Calculated properties

bare TiN(100) versus amorphous Al2O3 with 7.2 OH per nm², initial uptake of MoO2Cl2 after the inhibitor butyltrihydroxysilane (100 Pa; a layer with a one-molecule gap in each cell wherever it stays), precursor at 10 Pa by transition-state theory on r2SCAN+rVV10 (no better than guessing on published processes) (remark: this method missed its lab check on sticking probabilities; first steps on ideal surfaces, not a film's selectivity; one patch of a glass that a learned potential made; the slab has a lower form; this approach missed its lab check on selectivity; uptake on Al2O3 may be too high; uptake on TiN(100) is rough) -> log₁₀ of the uptake-rate ratio of TiN(100) to Al₂O₃ at 250 °C -0.7